POFCl$_2$ (P2$_1$/c, monoclinic), under 8 GPa pressure by r²SCAN+D3(BJ) (remark: without LO-TO splitting) → top zone-centre optical mode 1341 cm-1
SrClBr (R$\bar{3}$m, rhombohedral), biaxial ε$_∥$ = -0.5%, (11$\bar{2}$0) plane by DFT (PBEsol) (remark: without LO-TO splitting) → top zone-centre optical mode 175 cm-1
Ba$_2$HfTiRh$_2$As$_4$ (C222, orthorhombic), in the Ba$_2$HfTiRh$_2$P$_4$ lattice by DFT (PBEsol) (remark: without LO-TO splitting) → top zone-centre optical mode 315 cm-1
M-fergusonite LuNbO$_4$, +2.4% strain applied along the [100] axis by DFT (PBEsol) (remark: without LO-TO splitting) → top zone-centre optical mode 787 cm-1
rhombohedral Bi2Te3 (R-3m), -1.2% uniaxial strain along [1-100] by PET-OMat-S+D3(BJ) (machine-learned potential) (remark: without LO-TO splitting) → top zone-centre optical mode 146 cm-1 [expt.: unstrained Bi2Te3 (R-3m): highest zone-centre phonon 134 cm⁻¹ (single crystal, 298 K, A1g Raman mode, bulk, Raman spectroscopy)]
CsRbSe (P4$_2$/mmc, tetragonal) by PET-OMat-S (machine-learned potential) (remark: without LO-TO splitting) → top zone-centre optical mode 100 cm-1
MnFe$_2$Pd$_3$ (P4/mmm, tetragonal) by r2SCAN meta-GGA (remark: not the ground state; without LO-TO splitting) → top zone-centre optical mode 244 cm-1
NaCdI$_3$ (C2/m, monoclinic) by rVV10 (remark: without LO-TO splitting) → top zone-centre optical mode 159 cm-1
Al2BiSbTe4 (P2/m), at 3 GPa by HSE06 hybrid DFT (remark: without LO-TO splitting) → top zone-centre optical mode 270 cm-1
Ca$_3$N$_2$ (P$\bar{3}$m1, trigonal) by AM05 (remark: without LO-TO splitting) → top zone-centre optical mode 409 cm-1
rhombohedral perovskite LaGaO$_3$ by DFT (PBEsol) (remark: without LO-TO splitting) → top zone-centre optical mode 700 cm-1
PH4Br (P4/nmm) by rVV10 (remark: without LO-TO splitting) → top zone-centre optical mode 2377 cm-1
Sr$_3$OS$_2$ (P$\bar{3}$m1, trigonal) by DFT (PBEsol) (remark: without LO-TO splitting) → top zone-centre optical mode 330 cm-1
Nb$_2$Ta (C2/m, monoclinic), +1.5% strain applied along the [100] axis by DFT (PBEsol) (remark: doubtful: it relaxed to a cell whose proportions differ from the given one's by over 8%; without LO-TO splitting) → top zone-centre optical mode 195 cm-1
MgZn$_2$S$_2$Se (P3m1, trigonal), biaxial ε$_∥$ = +1%, (0001) plane by DFT (PBEsol) (remark: without LO-TO splitting) → top zone-centre optical mode 351 cm-1
defect chalcopyrite ZnGa$_2$Te$_4$ by r2SCAN meta-GGA (remark: without LO-TO splitting) → top zone-centre optical mode 213 cm-1